First-principles data

r²SCAN+rVV10 gives the (001) face of monoclinic ferrous niobate (C2/m, monoclinic) (film 6.0 angstroms in thickness) a largest spin moment on one atom of 3.433 μB.
HSE06 hybrid DFT predicts that the neutral Sr self-interstitial in monoclinic AuNSr$_6$ (C2/m, monoclinic) (supercell of 32 atoms) has a density of states within about 0.4 eV of the Fermi level of 0.618 states/eV per atom.